First-principles data

HSE06+D3(BJ) run on rhombohedral AuAlS2 [R-3m, No. 166] finished: mean electron mass = 0.31 m_e
rev-vdW-DF2 run on SrPdF6 [R-3m] (remark: doubtful) finished: mean electron mass = 1.60 m_e
TASK run on VPtO4 [I41md] (remark: not the ground state; doubtful) finished: mean electron mass = 2.58 m_e
r²SCAN+D3(BJ) run on trigonal GeAlSbSe [P3m1, No. 156] (remark: doubtful) finished: mean electron mass = 0.39 m_e
GGA-PBEsol run on monoclinic Ca2SnGeS4 [P2/m, No. 10] finished: mean electron mass = 0.27 m_e
r²SCAN run on Al7N2P5 [R3m] finished: mean electron mass = 0.27 m_e
GGA-PBEsol run on monoclinic SnSiS2Se2 [C2, No. 5] (remark: doubtful) finished: mean electron mass = 0.31 m_e
GGA-PBEsol run on monoclinic La4Ga4O4Se3S5 [Pm, No. 6] finished: mean electron mass = 0.71 m_e
r²SCAN run on triclinic Ge4S5O3 [P1, No. 1] (remark: doubtful) finished: mean electron mass = 0.52 m_e
r²SCAN+rVV10 run on Cd2As2O7 [C2/c] finished: mean electron mass = 0.30 m_e
rMGGAC run on KBrF2 [P63/mmc] finished: mean electron mass = 1.15 m_e
r²SCAN run on rhombohedral HgZnSSe [R3m, No. 160] finished: mean electron mass = 0.07 m_e
HSE06 run on cubic Ba2GaBiO6 [Fm-3m, No. 225] finished: mean electron mass = 0.11 m_e
r²SCAN run on rhombohedral NaInS2 [R3m, No. 160] finished: mean electron mass = 0.53 m_e
r²SCAN+D3(BJ) run on monoclinic AgGaP2Se6 [C2, No. 5] finished: mean electron mass = 0.23 m_e
GGA-PBEsol run on Ag2PtF6 [R-3] finished: mean electron mass = 0.56 m_e